Relaxed structures from a DFT study of Ge on Y's site next to N on O's site in Y2O3 (Ia-3)

They can include metastable forms, forms that only their symmetry keeps from distorting, and reference structures, such as a clean host or a free molecule. Many lattices were held, and may come from another functional. Learned potentials proposed many of the starting structures, and made any amorphous part.

A supercell with the defect (1 Ge, 1 N, 47 O and 31 Y atoms, charge +1, net moment 1 μB), relaxed in r2SCAN:
80
Lattice="0 10.6089 0 0 0 -10.6089 -10.6089 0 0" pbc="T T T"
Y -5.292 0.034 -10.579
Y -5.295 5.319 -10.601
Y -7.986 8.286 -10.599
O -6.81 1.381 -9.553
O -3.805 3.928 -9.56
O -9.112 6.67 -9.557
O -1.48 9.239 -9.602
O -1.006 1.472 -9.255
O -9.542 3.77 -9.266
O -6.338 9.116 -9.258
O -4.254 6.806 -9.227
O -3.924 1.048 -9.109
O -6.685 4.247 -9.136
O -1.369 6.351 -9.121
O -9.23 9.574 -9.125
Y -5.297 2.655 -8.28
Y -10.601 7.959 -8.293
Y -8.292 5.305 -7.962
Y -2.983 5.306 -7.954
Y -7.621 10.608 -7.953
Y -2.293 10.605 -7.962
Y -10.602 2.646 -7.623
Y -5.301 7.953 -7.619
O -9.238 1.022 -6.818
O -1.37 4.256 -6.794
O -6.68 6.35 -6.784
O -3.946 9.579 -6.787
O -4.252 3.809 -6.679
O -9.546 6.831 -6.657
O -1.034 9.127 -6.677
O -6.346 1.483 -6.637
O -9.109 3.947 -6.377
O -1.512 1.373 -6.348
O -3.807 6.685 -6.349
O -6.831 9.226 -6.342
Y -0.021 0.082 -5.265
Y -8.007 2.336 -5.311
Y -2.661 2.992 -5.299
Y -5.294 5.287 -5.305
Y -0.006 5.315 -5.304
Y -7.907 7.599 -5.277
Y -2.64 8.301 -5.305
Y -5.321 10.576 -5.303
O -1.499 6.686 -4.255
O -3.88 1.371 -4.248
O -6.803 3.904 -4.244
O -9.727 1.719 -4.135
O -1.083 3.846 -3.919
O -6.326 6.766 -3.925
O -4.261 9.115 -3.92
O -3.947 4.242 -3.795
O -9.23 6.408 -3.798
N -8.767 9.494 -3.848
O -1.357 9.565 -3.803
O -6.84 0.979 -3.64
Y -5.313 2.668 -2.967
Y -0.032 7.944 -2.934
Y -2.324 5.3 -2.652
Ge -7.993 0.016 -2.584
Y -3.002 0.004 -2.648
Y -7.617 5.306 -2.648
Y -10.597 2.643 -2.391
Y -5.316 7.953 -2.324
O -6.796 9.708 -1.557
O -1.333 1.044 -1.511
O -9.219 4.199 -1.504
O -3.946 6.373 -1.504
O -8.822 1.159 -1.418
O -4.245 1.506 -1.369
O -6.336 3.838 -1.367
O -1.064 6.783 -1.38
O -9.617 8.99 -1.308
O -1.489 3.925 -1.052
O -6.797 6.717 -1.057
O -3.865 9.24 -1.046
Y -10.598 10.546 -0.052
Y -2.622 2.317 0.001
Y -7.909 2.981 -0.023
Y 0 5.281 -0.004
Y -2.661 7.615 -0.001

A supercell with the defect (1 Ge, 1 N, 47 O and 31 Y atoms, charge +1, net moment 1 μB), relaxed in HSE06:
80
Lattice="0 10.6089 0 0 0 -10.6089 -10.6089 0 0" pbc="T T T"
Y -5.293 0.034 -10.577
Y -5.292 5.319 -10.601
Y -7.992 8.286 -10.599
O -6.807 1.383 -9.552
O -3.808 3.927 -9.559
O -9.114 6.668 -9.553
O -1.479 9.235 -9.596
O -1.013 1.469 -9.253
O -9.541 3.77 -9.264
O -6.343 9.12 -9.257
O -4.252 6.802 -9.227
O -3.926 1.048 -9.112
O -6.685 4.247 -9.139
O -1.37 6.351 -9.121
O -9.231 9.57 -9.125
Y -5.296 2.654 -8.282
Y -10.602 7.958 -8.293
Y -8.295 5.305 -7.961
Y -2.985 5.305 -7.954
Y -7.621 10.608 -7.953
Y -2.291 10.606 -7.962
Y -10.603 2.646 -7.622
Y -5.3 7.952 -7.618
O -9.239 1.025 -6.816
O -1.372 4.255 -6.79
O -6.68 6.351 -6.78
O -3.945 9.575 -6.785
O -4.251 3.809 -6.678
O -9.544 6.829 -6.657
O -1.038 9.131 -6.677
O -6.35 1.48 -6.638
O -1.514 1.375 -6.351
O -9.112 3.948 -6.38
O -3.81 6.684 -6.352
O -6.826 9.224 -6.344
Y -0.029 0.093 -5.264
Y -8.014 2.336 -5.311
Y -2.66 2.998 -5.298
Y -5.292 5.286 -5.304
Y -0.006 5.317 -5.304
Y -7.901 7.593 -5.28
Y -2.638 8.302 -5.305
Y -5.316 10.574 -5.31
O -1.495 6.687 -4.252
O -3.884 1.371 -4.247
O -6.8 3.905 -4.243
O -9.743 1.732 -4.145
O -1.084 3.853 -3.917
O -6.328 6.762 -3.925
O -4.259 9.116 -3.921
O -3.945 4.242 -3.797
O -9.228 6.412 -3.8
N -8.764 9.508 -3.846
O -1.357 9.561 -3.803
O -6.848 0.987 -3.639
Y -5.311 2.67 -2.969
Y -0.034 7.94 -2.928
Y -2.319 5.299 -2.651
Ge -7.983 0.022 -2.58
Y -3.008 0.003 -2.648
Y -7.613 5.306 -2.648
Y -10.598 2.645 -2.393
Y -5.311 7.948 -2.322
O -6.799 9.71 -1.56
O -1.334 1.044 -1.509
O -9.217 4.196 -1.501
O -3.943 6.372 -1.5
O -8.818 1.15 -1.424
O -4.244 1.501 -1.37
O -6.337 3.841 -1.368
O -1.067 6.777 -1.379
O -9.621 8.981 -1.301
O -1.484 3.923 -1.051
O -6.791 6.719 -1.059
O -3.869 9.238 -1.048
Y -10.604 10.533 -0.052
Y -2.621 2.313 -0.001
Y -7.903 2.989 -0.019
Y 0 5.278 -0.002
Y -2.66 7.61 0.001

A supercell with the defect (1 Ge, 1 N, 47 O and 31 Y atoms, charge +1, net moment 1 μB), relaxed in PBEsol:
80
Lattice="0 10.6089 0 0 0 -10.6089 -10.6089 0 0" pbc="T T T"
Y -5.291 0.035 -10.58
Y -5.293 5.318 -10.602
Y -7.98 8.288 -10.595
O -3.812 3.927 -9.558
O -9.118 6.674 -9.555
O -1.472 9.237 -9.599
O -6.8 1.385 -9.548
O -1.01 1.466 -9.253
O -9.54 3.78 -9.262
O -6.341 9.123 -9.255
O -4.252 6.799 -9.226
O -3.921 1.051 -9.117
O -6.687 4.246 -9.142
O -1.372 6.353 -9.128
O -9.228 9.569 -9.133
Y -5.296 2.655 -8.287
Y -10.602 7.958 -8.298
Y -7.615 0.001 -7.953
Y -8.299 5.307 -7.96
Y -2.99 5.306 -7.955
Y -2.287 10.606 -7.961
Y -10.602 2.647 -7.617
Y -5.302 7.952 -7.613
O -9.236 1.025 -6.814
O -1.374 4.253 -6.789
O -6.684 6.354 -6.776
O -3.945 9.577 -6.783
O -4.251 3.814 -6.681
O -9.545 6.823 -6.66
O -1.038 9.134 -6.682
O -6.348 1.478 -6.64
O -1.503 1.376 -6.351
O -9.117 3.943 -6.381
O -3.817 6.687 -6.353
O -6.822 9.224 -6.345
Y -0.02 0.085 -5.263
Y -8.009 2.332 -5.312
Y -2.66 2.999 -5.3
Y -5.296 5.288 -5.305
Y -0.006 5.314 -5.306
Y -7.908 7.599 -5.273
Y -2.64 8.307 -5.307
Y -5.319 10.575 -5.305
O -1.493 6.685 -4.256
O -3.882 1.372 -4.248
O -6.795 3.904 -4.241
O -9.728 1.721 -4.136
O -1.083 3.848 -3.918
O -6.331 6.762 -3.923
O -4.258 9.119 -3.92
O -3.943 4.242 -3.802
O -9.229 6.404 -3.808
N -8.8 9.477 -3.831
O -1.366 9.56 -3.813
O -6.838 0.984 -3.647
Y -5.31 2.668 -2.972
Y -0.031 7.943 -2.949
Y -3.009 0.003 -2.65
Y -2.316 5.3 -2.654
Ge -8.005 0.01 -2.59
Y -7.611 5.305 -2.648
Y -10.596 2.644 -2.385
Y -5.312 7.951 -2.32
O -1.336 1.046 -1.505
O -9.216 4.195 -1.497
O -3.941 6.374 -1.498
O -6.794 9.702 -1.548
O -8.836 1.162 -1.411
O -4.24 1.499 -1.372
O -6.338 3.841 -1.369
O -1.063 6.781 -1.382
O -9.614 8.985 -1.311
O -1.481 3.926 -1.055
O -6.787 6.716 -1.058
O -3.868 9.238 -1.05
Y -2.622 2.312 -0.002
Y -7.905 2.99 -0.018
Y -10.607 5.281 -0.004
Y -2.66 7.609 -0.002
Y -10.605 10.545 -0.047

A supercell with the defect (1 Ge, 1 N, 47 O and 31 Y atoms, charge +1, net moment 1 μB), relaxed in RPBE:
80
Lattice="0 10.6089 0 0 0 -10.6089 -10.6089 0 0" pbc="T T T"
Y -5.29 0.034 -10.58
Y -5.294 5.317 -10.602
Y -7.977 8.284 -10.596
O -6.815 1.378 -9.556
O -3.799 3.931 -9.565
O -9.106 6.668 -9.562
O -1.482 9.244 -9.607
O -1 1.48 -9.258
O -9.548 3.762 -9.27
O -6.332 9.11 -9.26
O -4.259 6.812 -9.23
O -3.925 1.044 -9.103
O -6.685 4.251 -9.13
O -1.367 6.348 -9.113
O -9.231 9.578 -9.124
Y -5.297 2.655 -8.28
Y -10.601 7.96 -8.294
Y -7.621 0 -7.954
Y -8.292 5.306 -7.962
Y -2.983 5.306 -7.954
Y -2.291 10.606 -7.96
Y -10.601 2.645 -7.621
Y -5.302 7.952 -7.618
O -9.239 1.016 -6.823
O -1.368 4.258 -6.802
O -6.681 6.348 -6.79
O -3.949 9.584 -6.796
O -4.257 3.802 -6.676
O -9.552 6.84 -6.653
O -1.028 9.121 -6.675
O -6.339 1.492 -6.635
O -9.103 3.949 -6.375
O -1.514 1.368 -6.342
O -3.804 6.683 -6.346
O -6.839 9.231 -6.337
Y -0.012 0.074 -5.26
Y -8.003 2.336 -5.311
Y -2.66 2.991 -5.299
Y -5.296 5.289 -5.305
Y -0.006 5.315 -5.307
Y -7.914 7.607 -5.273
Y -2.64 8.302 -5.307
Y -5.319 10.577 -5.303
O -3.869 1.369 -4.253
O -1.505 6.682 -4.262
O -6.808 3.91 -4.248
O -9.723 1.717 -4.129
O -1.078 3.839 -3.922
O -6.325 6.776 -3.928
O -4.264 9.108 -3.924
N -8.79 9.479 -3.86
O -3.948 4.248 -3.789
O -9.233 6.399 -3.795
O -1.358 9.567 -3.799
O -6.83 0.982 -3.645
Y -5.311 2.668 -2.967
Y -0.032 7.944 -2.943
Y -2.323 5.301 -2.653
Ge -8.009 0.006 -2.592
Y -3.001 0.004 -2.649
Y -7.618 5.306 -2.648
Y -10.597 2.644 -2.389
Y -5.313 7.952 -2.324
O -6.784 9.699 -1.559
O -1.332 1.041 -1.517
O -9.222 4.203 -1.509
O -3.945 6.368 -1.509
O -8.829 1.164 -1.397
O -4.247 1.512 -1.367
O -6.333 3.828 -1.365
O -1.056 6.794 -1.376
O -9.608 8.991 -1.318
O -6.799 6.71 -1.052
O -1.495 3.931 -1.047
O -3.854 9.243 -1.043
Y -10.598 10.554 -0.05
Y -2.622 2.318 0
Y -7.911 2.979 -0.022
Y 0.001 5.28 -0.003
Y -2.661 7.617 -0.001
